compound & space group & theory & remark & result \\
\hline
MoTeSe & P-3m1 & rev-vdW-DF2 & - & formation energy -0.44 eV/atom \\
Hf$_{6}$ScMgLi$_{7}$N$_{12}$ & C2 & r2SCAN & - & density 7.93 g/cm³; energy above competing phases 14 meV/atom; cohesive energy 5.71 eV/atom \\
Zr$_{8}$NiAs$_{4}$Te$_{8}$ & R3m & r2SCAN & - & bulk modulus 32 GPa \\
Ta$_{2}$Hf$_{2}$Y$_{3}$LaN$_{10}$ & P1 & HSEsol & - & calculated least direct gap 1.10 eV; density 9.06 g/cm³; energy above competing phases 24 meV/atom \\
PtPd$_{2}$Rh$_{4}$ & R-3m & r2SCAN & the magnetic order is undecided & largest atomic moment 0.37 μB; magnetisation 0.00 T; size of the spin polarisation at Fermi level 0.00 %; lead of parallel spins over the best other order 0.0 meV per magnetic atom \\
Mo3Ga2C & P4132 & r2SCAN & - & magnetic moment 0.00 μB/atom \\
HfSc$_{3}$BaGeN$_{3}$ & Cmcm & r2SCAN & - & bulk modulus 69 GPa \\
Ag$_{3}$LiO$_{4}$ & P-43n & r2SCAN & - & shear modulus 22 GPa; Young's modulus 63 GPa \\